Computed values

decomposition of adsorbed CCF to adsorbed CF and adsorbed atomic carbon on the Ir(100) surface | rev-vdW-DF2 (remark: not checked against measurements) | reaction energy (each species adsorbed separately): -0.80 eV
surface step RhCl(CO)2* + Si* → Rh(CO)2* + SiCl* on the (100) face of rhodium | r2SCAN+rVV10//rev-vdW-DF2 (remark: this method puts whole depositions too far uphill) | reaction energy (each species adsorbed separately): -0.21 eV